- a-InGaZnO4, 24 In atoms, defect-free, quenched sample 3: r²SCAN with semicore states (remark: such values missed their lab check, which had only other elements; a learned potential made the glass) average magnitude of the ¹¹⁵In quadrupole coupling constant C_Q over all In atoms 219 MHz, mean indium-115 quadrupolar coupling magnitude C_Q for the 12 atoms with 5 oxygen nearest neighbours 215 MHz, mean indium-115 quadrupolar coupling magnitude C_Q for the 12 atoms with 6 oxygen nearest neighbours 222 MHz
- amorphous SiO2 with 4.1×10¹⁴ OH/cm², bis(cyclopentadienyl)dimethylhafnium adsorbed on a full inhibitor layer of (dimethylamino)trimethylsilane (bound by SiMe3(NMe2) + H* → SiC3H9* + C2H7N; 2.8 per nm²), 1.45 nm² cell: optB88-vdW//r²SCAN+rVV10 (remark: not checked against measurements; one patch of a glass that a learned potential made; the slab has a lower form) molecular ΔE_ads (negative for binding) -0.80 eV